According to HSE06, a nearest-neighbor V_N–Li_Ga pair in α-gallium mononitride (charge 0, spin 1/2, about Cs symmetry, nucleus: Ga with 3 N at 1.90 to 1.91 Å, with the most spin, mean of 2 alike) (remark: this charge is never the stable one) has a quadrupole coupling eQVzz/h of ⁶⁹Ga of 73.8 MHz, a field-gradient asymmetry η of 0.04, a net spin on the atom (in its Voronoi cell) of 0.203 electrons, a net s spin on the atom (in its PAW sphere) of 0.012 electrons, a net p spin on the atom (in its PAW sphere) of 0.054 electrons and a net d spin on the atom (in its PAW sphere) of 0.008 electrons.